Calculations on Ti2FePt (P4/mmm) with HSE06 hybrid DFT yield a density of states within about 0.2 eV of the Fermi level of 0.546 states/eV per atom and a mean Fermi velocity of 3.499 10⁵ m/s.

Calculations on the tetragonal Co6Pd (100) surface (I4/mmm) (5.1 Å film) with r2SCAN meta-GGA (remark: doubtful: the cells may differ in a second way, such as a distortion that only some of them made, so their differences needn't come from the stated change) yield a density of states within about 0.2 eV of the Fermi level of 0.825 states/eV per atom and a spin polarisation near the Fermi level of -62.36 %.

Calculations on the tetragonal Ir2NiO6 (001) surface (P4_2/mnm) (18.5 Å film) with HSE06 hybrid DFT yield a density of states within about 0.2 eV of the Fermi level of 0.069 states/eV per atom, a spin polarisation near the Fermi level of -31.28 % and a largest spin moment on one atom of 1.686 μB.

With vdW-DF2, we obtain for Ti6In2N (Fm-3m) a density of states within about 0.2 eV of the Fermi level of 1.539 states/eV per atom.

Calculations on the (100) surface of Fe7Si (I4/mmm) (9.8 Å film) with r2SCAN meta-GGA yield a density of states within about 0.2 eV of the Fermi level of 0.636 states/eV per atom, a spin polarisation near the Fermi level of -40.88 % and a largest spin moment on one atom of 2.804 μB.

With HISS, we obtain for a (111) film of V (about 8 Å thick, with W for the outermost V) a density of states within about 0.2 eV of the Fermi level of 0.674 states/eV per atom.

With DFT (PBEsol), we obtain for the tetragonal Ge2MoZr2 (100) surface (P4/mbm) (13.6 Å film) a density of states within about 0.2 eV of the Fermi level of 0.705 states/eV per atom.

With r2SCAN+D3(BJ), we obtain for the orthorhombic Au4Ba3 (010) surface (Immm) (11.7 Å film) a density of states within about 0.2 eV of the Fermi level of 0.540 states/eV per atom.

Calculations on the tetragonal MgSr2Zn (110) surface (P4/mmm) (8.2 Å film) with r2SCAN meta-GGA (remark: doubtful) yield a density of states within about 0.2 eV of the Fermi level of 0.959 states/eV per atom.

Calculations on a sheet of GeP (R3m) (4 layers) with rVV10 yield a density of states within about 0.2 eV of the Fermi level of 0.053 states/eV per atom.

Calculations on the tetragonal Al5CuIrNi3 (110) surface (P4mm) (4.1 Å film) with DFT-LDA yield a density of states within about 0.2 eV of the Fermi level of 0.557 states/eV per atom.

With HSE06 hybrid DFT, we obtain for the tetragonal AlCaGa2Mg (100) surface (I-4m2) (4.2 Å film) a density of states within about 0.2 eV of the Fermi level of 0.362 states/eV per atom.

Calculations on the (001) surface of TiPdP (Pnma) (7.3 Å film) with HSE12s yield a density of states within about 0.2 eV of the Fermi level of 0.470 states/eV per atom.

Calculations on the monoclinic CaGa4 (010) surface (C2/m) (12.1 Å film) with r2SCAN+SOC yield a density of states within about 0.2 eV of the Fermi level of 0.315 states/eV per atom.

With r2SCAN meta-GGA, we obtain for the rhombohedral HfNb2Ta2 (10-11) surface (R-3m) (11.7 Å film) a density of states within about 0.2 eV of the Fermi level of 1.409 states/eV per atom.

With vdW-DF2, we obtain for tetragonal Cu2InPd2Sn (I4mm) a density of states within about 0.2 eV of the Fermi level of 0.425 states/eV per atom.

Calculations on a (11-20) film of NiCuAl3 (about 8 Å thick, with In for the outermost Al) with DFT-LDA (remark: doubtful) yield a density of states within about 0.2 eV of the Fermi level of 0.538 states/eV per atom.

Calculations on the (10-10) surface of HgBi2 (P-3m1) (15.6 Å film) with HSE06 hybrid DFT yield a density of states within about 0.2 eV of the Fermi level of 0.399 states/eV per atom.

Calculations on a (001)-cut slab of CoRh2Te4 (about 12 Å thick (on the ordered crystal's own axes)) with DFT (PBEsol) yield a density of states within about 0.2 eV of the Fermi level of 0.745 states/eV per atom and a largest spin moment on one atom of 0.000 μB.

With DFT (PBEsol), we obtain for the monoclinic Ge2NiPd2V (100) surface (P2_1/m) (6.2 Å film) a density of states within about 0.2 eV of the Fermi level of 0.810 states/eV per atom.

With DFT (PBEsol), we obtain for the tetragonal PtRh (110) surface (I4_1/amd) (9.5 Å film) a density of states within about 0.2 eV of the Fermi level of 1.717 states/eV per atom.

Calculations on a (110)-cut slab of CuMgPd2 (about 11 Å thick, with Al for the outermost Cu) with HSE06 hybrid DFT yield a density of states within about 0.2 eV of the Fermi level of 0.284 states/eV per atom.

Calculations on the tetragonal Hf2Sb (001) surface (I4/mmm) (4.7 Å film) with DFT-LDA yield a density of states within about 0.2 eV of the Fermi level of 1.310 states/eV per atom.

With DFT (PBEsol), we obtain for a (100)-cut slab of C2CoSc (about 12 Å thick) a density of states within about 0.2 eV of the Fermi level of 0.277 states/eV per atom.

Calculations on a (110)-cut slab of Ir2Ti3W (about 9 Å thick ({110} on the underlying cubic axes), with Ni for the outermost Ir) with HSE06 hybrid DFT yield a density of states within about 0.2 eV of the Fermi level of 0.655 states/eV per atom.

With MS-B86bl, we obtain for tetragonal AuMg2Rh (P4/mmm) a density of states within about 0.2 eV of the Fermi level of 0.272 states/eV per atom and a mean Fermi velocity of 6.849 10⁵ m/s.

Calculations on the orthorhombic HfSbTe (100) surface (Immm) (5.8 Å film) with AM05 (remark: doubtful) yield a density of states within about 0.2 eV of the Fermi level of 0.432 states/eV per atom.

With DFT (PBEsol), we obtain for the tetragonal Ir4NiRh4 (110) surface (I4/mmm) (11.3 Å film) a density of states within about 0.2 eV of the Fermi level of 1.292 states/eV per atom.

With r2SCAN meta-GGA, we obtain for the hexagonal CuNbPt (11-20) surface (P-6m2) (4.3 Å film) a density of states within about 0.2 eV of the Fermi level of 0.937 states/eV per atom.

Calculations on MnP-type PdSi (Pnma) with OFR2 yield a density of states within about 0.2 eV of the Fermi level of 0.243 states/eV per atom.

Calculations on the tetragonal GeNi4Zn3 (100) surface (I4/mmm) (3.8 Å film) with DFT (PBEsol) (remark: doubtful) yield a density of states within about 0.2 eV of the Fermi level of 0.632 states/eV per atom.

With r2SCAN+rVV10, we obtain for the monoclinic Fe2Ir (001) surface (C2/m) (11.7 Å film) a density of states within about 0.2 eV of the Fermi level of 0.715 states/eV per atom, a spin polarisation near the Fermi level of -31.89 % and a largest spin moment on one atom of 3.233 μB.